Calculated properties

With rev-vdW-DF2, we obtain for the band of the rock of CH3 bonded to C (mixed with the rock of CH2 bonded to C and N; the 3rd highest in wavenumber of 3 such; one mode per cell) at the reacting site after the step Hf(NEtMe)4 → Hf(NEtMe)3* + NEtMe* on pristine β-Si3N4(0001) (1.5 nm² cell) (remark: such values missed their lab check in r2SCAN+rVV10; the product may have lower forms) a harmonic vibrational frequency of 773 cm⁻¹. Calculations on a van der Waals bilayer of WSSe in AbA BcB registry with the Se sides of its two Se-W-S layers facing each other (under a vertical pressure of 8 GPa, sites lettered from the bottom, anions in capitals) with HSE06-D3(BJ) on r2SCAN+rVV10 geometries (remark: not checked against measurements) yield a change in electrostatic potential from the bottom vacuum to the top vacuum of -107.0 mV. With PBE0-D3(BJ)//ωB97X-D3(BJ), we obtain for the gas-phase abstraction YCl3 + CH3 → YCl2 + CH3Cl (remark: the same calculation in ωB97M-V missed its lab check on transition metals' reaction enthalpies) a ΔrH(298 K) of 154.8 kJ/mol. Calculations on the reaction O-H* + SiH3(NiPr2) → O-SiH3* + HNiPr2 (first ligand exchange) on Si0.5Ge0.5(100) bearing OH at every dimer Si and H at every dimer Ge, on alternate sides of the dimer row (1.22 nm² cell) with transition-state theory on ωB97M-V//r2SCAN+rVV10 (remark: r2SCAN+rVV10 missed its lab check on barriers; one random arrangement of the alloy) yield a common logarithm of the rate constant in s⁻¹ for the adsorbed reactant to cross the barrier at 100 °C of 5.8, a common logarithm of the rate constant in s⁻¹ for the adsorbed reactant to cross the barrier at 200 °C of 7.1, a common logarithm of the rate constant in s⁻¹ for the adsorbed reactant to cross the barrier at 300 °C of 8.0 and a common logarithm of the rate constant in s⁻¹ for the adsorbed reactant to cross the barrier at 400 °C of 8.6. With DD-PBE0 on HSE06 geometries, we obtain for the B_Al-S_N complex in wurtzite aluminum nitride (charge 0, spin 1/2, about Cs symmetry, nucleus: Al with 4 N at 1.87 to 1.93 Å, 3.09 Å from the atom with the most spin, mean of 2 alike) (remark: this charge is never the stable one; the isotropic part lacks core polarization) an isotropic ²⁷Al HFCC of 16.4 MHz and a ²⁷Al anisotropic hyperfine constant b (A∥ = a + 2b) of 1.25 MHz. Calculations on vacancy-compensated Gd-doped Hf0.75Zr0.25O2 (monoclinic, P21/c) with 6.25% Gd on cation sites and 1.56% vacancies on O sites (stress-free, one quasi-random Hf23Zr7Gd2O63 cell) with r2SCAN+rVV10 yield an average clamped static dielectric constant of 17.7, a smallest principal value of εr^S (static) of 14.9, a median principal value of the static relative permittivity tensor, constant strain of 18.3 and a maximum principal value of the clamped static dielectric tensor (constant strain) of 19.8. With r2SCAN on HSE06 geometries, we obtain for Au_Sn in tetragonal rutile tin dioxide (charge 0, spin 1/2, about C2h symmetry, nucleus: O with 1 Au at 2.03 Å and 2 Sn at 2.07 to 2.10 Å, 2.03 Å from the atom with the most spin, mean of 2 alike) a ¹⁷O quadrupole coupling constant of 9.03 MHz and an atomic spin population (Voronoi partitioning) of 0.029 electrons. With HISS, we obtain for N_O in anatase titanium dioxide in I41/amd (net spin 2 μB at charge +3 and 1 μB at charge +2, in a metastable form at charge +2) (remark: one charge is never the lowest (negative U); such values missed their lab check) a vertical optical emission energy, conduction band to defect, charge +3 before capture of 0.26 eV and a vertical photoionization energy for electron emission from charge state +2 of 3.39 eV.